crystal  system  functional  remark  result
α-quartz SiO2(10-10) surface with 7.6 vicinal Si-OH groups per nm²  etch step (*O)Si(OH)3 + H2O(g) + H2O(g) → *OH + H2O(g) + Si(OH)4(g) (H2O breaking the last Si-O back bond, with a second H2O as the proton's relay; once the site has reacted with 2 H2O), computational cell spanning 1.31 nm² in the surface plane  RPBE//r2SCAN+rVV10  not checked against measurements  simultaneous adsorption energy of both reactant molecules (below zero when bound) -0.61 eV; ΔE on going from isolated reactants to isolated products at the preferred site among those tested -0.11 eV
H-covered Si0.5Ge0.5(100) surface (2×1, 1 H on each dimer atom)  etch step (*Ge)(*Si)GeF2 + HF(g) + H2O(g) → (*Ge)GeF3 + *SiH + H2O(g) (HF breaking the Ge-Si back bond, with H2O as the proton's relay; once the site has reacted with 1 HF), the Ge atom with initial neighbours F 1.75 Å, F 1.77 Å, Si 2.39 Å, Ge 2.43 Å, cleaving its 2.39 Å bond, 1.22 nm² slab cell  HSE06-D3(BJ)//r2SCAN+rVV10  not checked against measurements; one random arrangement of the alloy  simultaneous adsorption energy of both reactant molecules (below zero when bound) -0.91 eV; reaction energy ΔE_r (free reactants → free products) -0.10 eV; reaction energy from separated reactants to adsorbed products -0.29 eV; energy required to desorb the volatile reaction product 0.19 eV
β-phase Si3N4 (0001) surface functionalized with OH at 6.0 groups/nm² and NH at 6.0 groups/nm²  etch step (*N)2(*NH)Si(OH) + HF(g) + H2O(g) → (*N)(*NH)SiF(OH) + *NH + H2O(g) (HF breaking the Si-N back bond (to *N), with H2O as the proton's relay), computational cell spanning 1.50 nm² in the surface plane  RPBE//r2SCAN+rVV10  not checked against measurements; the surface is metastable, as it has a lower form  simultaneous adsorption energy of both reactant molecules (below zero when bound) -0.59 eV; reaction energy ΔE_r (free reactants → free products) 0.69 eV; ΔE on going from isolated reactants to isolated products at the preferred site among those tested 0.01 eV; reaction energy from separated reactants to adsorbed products 0.51 eV